{"formula": "MnNi4Zn3", "sg": "R-3m, #166", "xc": "r2SCAN", "plasma frequency ω_p [eV]": 5.86, "RMS Fermi velocity [×10⁵ m/s]": 7.29, "ρ·λ [×10⁻¹⁶ Ω m²]": 11.2, "lowest free-carrier plasma energy [eV]": 5.62, "maximum Drude plasma frequency [eV]": 5.97, "ρ_0λ along the best axis [×10⁻¹⁶ Ω m²]": 10.7}